First-principles data

According to PBEsol, the B_i–V_Nb center in NbSi2 (P6222) (in a hole beside the vacant site) (remark: not checked against measurements) has a formation energy relative to that of off-center B on Nb's site of -0.82 eV, a formation energy relative to that of B's most stable site (extreme Nb-rich limit, where a native defect costs no energy) of 4.85 eV, a formation energy relative to that of B's most stable site (extreme Si-rich limit, where a native defect costs no energy) of 0.00 eV and a formation energy relative to that of B's most stable site (chemical potentials midway between their two extremes) of 2.06 eV.